When a Zn atom (bonded to 2 C, and to 2 Si and 2 Ti of the surface) of intact adsorbed ZnEt2 on bare TiSi2 (001) substrate (C54 phase) (coverage 0.64 per nm²) is calculated with r2SCAN ΔSCF on r2SCAN+rVV10 geometries (remark: not checked against measurements; the thin slab distorts; the surface is metastable, as it has a lower form), the core-level Zn 2p3/2 binding-energy shift (relative to Zn bonded to 2 C in gaseous ZnEt2, after adding the adsorbate-free surface's work function) is -3.18 eV, the initial-state part of the Zn 2p3/2 shift (relative to Zn bonded to 2 C in gaseous ZnEt2, after adding the adsorbate-free surface's work function) is 0.36 eV and the final-state (screening) part of the Zn 2p3/2 shift (relative to Zn bonded to 2 C in gaseous ZnEt2, after adding the adsorbate-free surface's work function) is -3.54 eV.
When magnesium- and germanium-codoped wurtzite GaN, with 8.33% and 8.33% of cation sites occupied, respectively (stress-free, one quasi-random Ga40Mg4Ge4N48 cell) is calculated with r2SCAN+rVV10, the effective coordination number of N is 3.9 and the mean bond length of N is 1.943 Å.
We ran ωB97M-V//r2SCAN+rVV10 on the reaction HfCl4 → HfCl3* + Cl* on hydroxylated m-ZrO2(-111) surface (4.5 bridging OH/nm²) (1.33 nm² cell) (remark: not checked against measurements; the product is barely a minimum) and found that its reaction energy (from the separated reactants to the adsorbed products) is -2.31 eV.
When the etch step (*O)2SiF2 + CF4(g) → (*O)SiF3 + *OCF3 (CF4 breaking the Si-O back bond) on α-quartz SiO2(0001) with 9.7 F per nm² (1.44 nm² cell) is calculated with transition-state theory on HSE06-D3(BJ)//r2SCAN+rVV10 with a ωB97M-V cluster correction (remark: r2SCAN+rVV10 missed its lab check on barriers), the log10 of the rate of crossing the barrier in s⁻¹ (from the gas at 1 Torr, per free site, 25 °C) is -66.6, the log10 of the rate of crossing the barrier in s⁻¹ (from the gas at 1 Torr, per free site, 250 °C) is -37.6, the log10 of the rate of crossing the barrier in s⁻¹ (from the gas at 1 Torr, per free site, 600 °C) is -21.9 and the log10 of the rate constant of crossing the barrier in s⁻¹ (from the adsorbed state, 25 °C) is -58.4.
We ran a mean-field microkinetic model on optB88-vdW//rev-vdW-DF2 (worse than guessing on published processes) on the RuF5/N2H4 thermal ALD process for Ru on Ru(0001) (doses: 10 Pa for 2 s then 100 Pa for 10 s, with 5 s purges) (remark: this model missed its lab check; the window has gaps; near this end, the outcome rests on a by-product's vapour pressure, which is very unsure; near this end, the cycles swing, perhaps falsely, and their mean is taken; near this end, growth may be false, as it's under a layer whose volatility is assumed) and found that its lowest temperature of the ALD window (scanned from 50 to 400 °C) is 150 °C.
We ran rev-vdW-DF2 on scission of surface-bound CH2NH into surface-bound CH2 and NH on Cu(111) (remark: this method missed its lab check) and found that its activation barrier from the adsorbed reactant is 1.54 eV and its energy of the transition state relative to the gas-phase reactant is 0.79 eV.
When the gas-phase reaction [CuF]2 → 2 CuF is calculated with CCSD(T)//PBE0-D3(BJ) (remark: not checked against measurements; a large T1 diagnostic), the dissociation enthalpy at 298 K is 196.2 kJ/mol.
When the C_Cu defect in cuprite copper(I) oxide is calculated with HSE06 (remark: a further charge may be stable), the highest stable charge is 1 e and the lowest stable charge is 0.00 e.
When the aqueous oxidation of the Si-Ge bond of SiH2F-GeH3 (a cluster model of SiGe) by peracetic acid (3 further explicit waters, etchant at 1 mol/L, multistep oxidation) is calculated with r2SCAN-D4/SMD//B3LYP-D4 (remark: this method missed its lab check; ωB97M-V's barriers for Ge and SiGe are far above those from measured etch rates), the Gibbs energy barrier at 25 °C (largest rise from the reactants or any minimum reached first) is 30.4 kJ/mol and the log10 of the Eyring rate per bond in s⁻¹ (25 °C, 1 mol/L of etchant) is 7.5.
We ran RPBE on the V_Ti–Zn_Ti pair in α-titanium (P6_3/mmc, #194) (in the lowest form on its migration path) and found that its local moment on the solute is 0.0 μB and its change in the total moment from the defect is 0.0 μB.
When a pair of substitutional aluminum atoms on the Ir sublattice of cubic iridium (Ir) (Fm-3m, #225) (108-site supercell, 3.83 Å apart, on lattice sites 3.85 Å apart, sharing 4 host neighbours) is calculated with r2SCAN (remark: this method missed its lab check on indium's pairs in Cu and Ag), the binding energy (positive if they attract) is -0.142 eV.
When the gas-phase dissociative electron attachment e⁻ + Sc(SiMe3)Cl2 → Sc(SiMe3)Cl + Cl⁻ is calculated with B2GP-PLYP-D3(BJ)//ωB97X-D3(BJ) (remark: not checked against measurements), the thermochemical threshold energy at 0 K is 1.81 eV.